Computed values

At the PBE+U level, hexagonal CsRb2Fe2F9 (space group #194) shows a net spin moment of 0.71 Bohr magnetons per atom.